| Crystal | Case | Functional | Remark | Result |
|---|---|---|---|---|
| a free-standing (100) film of 6 cation layers cut from polar orthorhombic (Pca21) Hf0.5Zr0.5O2 | polar axis c, Hf and Zr in alternate planes, 1×2 cell, bare, doped with 1 Mg for Hf and 1 O vacancy per 51 Å² cell, dopants in the outermost cation layer at the face with the lower vacuum level before doping | r²SCAN on r²SCAN+rVV10 geometries | not checked against measurements | E<sub>sol</sub>(Mg), rock-salt MgO consumed, monoclinic HfO<sub>2</sub> released 0.206 eV per Mg; doping-induced change in the work function difference between faces (initially higher vacuum-level face minus initially lower) 0.08 eV |
| free-standing β-Ga<sub>2</sub>O<sub>3</sub> (100) slab (C2/m phase) with 6 cation layers | indexed on a 12.2 × 3.0 × 5.8 Å cell, 2×1 cell, bare, doped with 2 Mg for Ga and 1 O vacancy per 35 Å² cell, dopants in the second cation layer | r²SCAN+rVV10 | not checked against measurements | solution energy (taking up rock-salt MgO and giving off β-Ga2O3) 0.961 eV per Mg; change in vacuum-level offset upon doping (face nearer the dopants minus far face) -0.45 eV |
| free-standing (001) slab of polar orthorhombic (Pca21) ZrO<sub>2</sub> with 6 cation layers | polar axis c, 1×2 cell, with 2 × (OH⁻ added on the positive face and H⁺ added on the negative face), doped with 1 Mg for Zr and 1 O vacancy per 53 Å² cell, dopants in the outermost cation layer at the polarization's positive face | PBEsol on r²SCAN+rVV10 geometries | not checked against measurements; the doped film is only metastable; includes a lasting rearrangement of the host | E<sub>sol</sub>(Mg), rock-salt MgO consumed, monoclinic ZrO<sub>2</sub> released 0.356 eV per Mg |